Cr5Al (Cmmm), (010) surface, 12.1 Å film by BLYP (remark: doubtful) -> average DOS within approximately ±0.2 eV of the Fermi level 0.641 states/eV per atom, spin polarisation in the vicinity of the Fermi level -11.02 %, highest spin moment of any atom 2.676 Bohr magnetons
Rh4Cu(10-11) surface (#166), 6.9 Å slab by HSE12s -> average DOS within approximately ±0.2 eV of the Fermi level 0.784 states/eV per atom
V3Ni2(110) surface (#139), 7.0 Å slab by BLYP -> average DOS within approximately ±0.2 eV of the Fermi level 1.496 states/eV per atom
RhCu4Zn5(110) surface (#123), 4.2 Å slab by DFT-HSE06 (remark: doubtful) -> average DOS within approximately ±0.2 eV of the Fermi level 0.344 states/eV per atom